DFT results

Calculations on the Sb_Se defect (next to 2 Nb and 1 W) in niobium tungsten molybdenum selenide NbW₂MoSe₈ (space group Pmm2) (6.25% Sb doping) with r²SCAN+D3(BJ) (remark: doubtful: the average over energy may be far from the value at the Fermi level itself, and can even change the other way) yield a DOS near EF (about ±0.4 eV) of 0.258 states/eV per atom.
With GGA-PBE, we obtain for the I_S defect in NbWSSe₃ (space group P3m1) (on 1 of 4 sublattice sites) a DOS near EF (about ±0.4 eV) of 0.356 states/eV per atom.
With GGA-PBE, we obtain for the neutral V_O defect (site 1 of 7) in orthorhombic La₂Ti₂O₇ (space group Cmc2₁) (44-atom supercell) (remark: doubtful) a M_tot per cell of 0.210 μB and a maximum atom-resolved spin moment of 0.059 μB.
With r2SCAN meta-GGA, we obtain for the (100) surface of tetragonal YOF (space group P4/nmm) (9.5 Å film) a valence band maximum below the vacuum level of 5.07 eV.
With LAK, we obtain for the neutral Ga_In defect (site 1 of 2) in ordered InAl₀.₅Ga₀.₅O₃ (space group R3) (relative to the pure elements, supercell of 40 atoms) (remark: doubtful: it includes the strain energy of another functional's geometry) a formation energy E_f of -0.39 eV.
Calculations on Sb4Se3Te3 (space group P-1) with HSE06 hybrid DFT (remark: doubtful: the step to a band edge, which was taken from another method's bands, may not hold here) yield a calculated E_gap (HOMO-LUMO) of 0.000 eV.
With SevenNet-l3i5 (machine-learned potential), we obtain for Ba₄F₄I₃Cl (space group I4mm) an E_f of -3.05 eV/atom.
With vdW-DF-cx, we obtain for the neutral V_Al defect in In₂AlP₂As (space group Imm2) (30-atom supercell) a calculated maximum gap around the Fermi energy of 0.990 eV and a calculated E_gap (HOMO-LUMO) of 0.000 eV.
Calculations on the (110) surface of CrFeCoSi (space group F-43m) (6.0 Å film) with GGA-PBE (remark: doubtful) yield a magnetic moment of 1.15 μB per atom.
With GGA-PBEsol, we obtain for a neutral In-on-Ag antisite in chalcopyrite AgInS2 (space group I-42d) (32-atom cell) (remark: doubtful) a M_tot per cell of 0.221 μB and a maximum atom-resolved spin moment of 0.053 μB.
With LAK, we obtain for Cr substituting for V in ScVSi2S2 (space group P4mm) (1 in 4) a DOS near EF (about ±0.4 eV) of 0.286 states/eV per atom, a degree of spin polarisation around EF of 26.85 %, a M_tot per cell of 4.582 μB and a maximum atom-resolved spin moment of 2.840 μB.
With GGA-PBE, we obtain for B19 WIr (0 0 1) (space group Pmma) (9.7 Å thick) a WF of 5.10 eV.
Calculations on the neutral V_As defect (site 2 of 2) in cobalt arsenide CoAs₂ (space group P1̄) (36-atom supercell) with revPBE (remark: doubtful: the moment doesn't fit the electron count, so bands are partly filled on this k-mesh) yield a M_tot per cell of 0.625 μB and a maximum atom-resolved spin moment of 0.322 μB.
With PBE+D3(BJ), we obtain for Ba₂OS (112̄0) (space group R3̄m) (6.2 Å thick) an electron affinity (EA) of 1.24 eV.
Calculations on ordered In₀.₂Al₀.₈P₀.₅Sb₀.₁As₀.₄ (space group Cm) with r2SCAN meta-GGA yield a conduction-band effective mass of 0.34 m₀.
With PET-OMat-S (machine-learned potential), we obtain for TbYAl₈ intermetallic (space group Imm2) a compression modulus of 75 GPa.
Calculations on Cd6S3TeSe2 (space group P31m) with PET-OMat-S (machine-learned potential) yield a transverse elastic wave velocity in the polycrystal of 1.732 km/s and a Debye characteristic temperature from elastic data of 188.9 K.
Calculations on HfMoN₂O₂ (space group C2/m) with WC yield a calculated energy gap of 0.71 eV.
With DFT-LDA, we obtain for the neutral V_Zr defect (next to 6 Se) in Zr₂Pt₃S₃Se₇ (space group P3m1) (relative to the pure elements, supercell of 45 atoms) (remark: doubtful: it includes the strain energy of another functional's geometry) a formation energy E_f of 7.29 eV.
With GFN1-xTB (tight binding), we obtain for Bi substituting for Ge (site 10 of 11) in SnGe11 (space group P3m1) (1 in 44) a calculated E_gap (HOMO-LUMO) of 0.000 eV.
Calculations on wurtz-stannite Cu₂MnSiS₄ with HSEsol yield a calculated energy gap of 2.37 eV.
Calculations on a neutral Bi vacancy (next to 3 Ga and 1 In) in InGa2SbBi2 (space group P3m1) (24-atom cell, from the pure elements) with r2SCAN meta-GGA yield a formation energy E_f of 2.38 eV.
With GGA-PBE, we obtain for body-centered cubic Ta a DOS near EF (about ±0.2 eV) of 1.352 states/eV per atom and a mean Fermi speed of 5.868 10⁵ m/s.
With MEAM (force field), we obtain for the (11-20) surface of NiCu3 (space group R-3m) (7.5 Å film) a surface formation energy of 1.52 J/m^2.
Calculations on RuCoGeSi (space group P21) with GGA-PBEsol yield a unit cell dimension a of 4.628 Å, a cell length b of 4.612 Å, a c of 4.690 Å, a ρ_calc of 8.649 g cm⁻³, a mean nearest-neighbour (NN) spacing of 2.357 Å and a cell angle beta (conventional cell) of 90.37 degrees.
With PET-OMat-S (machine-learned potential), we obtain for the palladium indium antimonide Pd₂InSb (space group Pmn2₁) (remark: without LO-TO splitting) a highest phonon wavenumber at q = 0 (without LO–TO splitting) of 176 cm-1.
Calculations on ordered PbGeSe₀.₅STe₁.₅ (space group Cm) with r2SCAN meta-GGA (remark: doubtful: it includes the strain energy of another functional's geometry) yield an E_f of -0.13 eV/atom.
Calculations on ordered ScTa₀.₅Nb₀.₅O₄ (space group P1) with SevenNet-l3i5 (machine-learned potential) yield a Hill shear modulus of 57.96 GPa, a Young's modulus (Voigt–Reuss–Hill average) of 147.3 GPa, an ω_max(Γ) of the simulation cell of 766.9 cm-1 and an enthalpy of mixing ΔH_mix from the Pc end members ScTaO₄ and ScNbO₄ of 0.402 meV per atom.
Calculations on the palladium antimonide PdSb₂ (space group C2/c) with GGA-PBEsol yield a shortest nearest-neighbor distance of 2.592 Å.
With DFT-LDA, we obtain for WC-type TaN (112̄0) (13.2 Å thick) a DOS near EF (about ±0.2 eV) of 0.380 states/eV per atom.
With PET-MAD-S 1.6 (machine-learned potential), we obtain for the sodium silver chloride Na₃Ag₂Cl₅ (space group R3̄m) a compression modulus of 35 GPa.
Calculations on the (11-20) surface of alpha-LiAlO2 (space group R-3m) (8.5 Å film) with GGA-PBE yield a mean nearest-neighbour (NN) spacing of 1.885 Å, a geometric slab thickness excluding atomic radii of 7.080 Å and a shortest nearest-neighbor distance of 1.771 Å.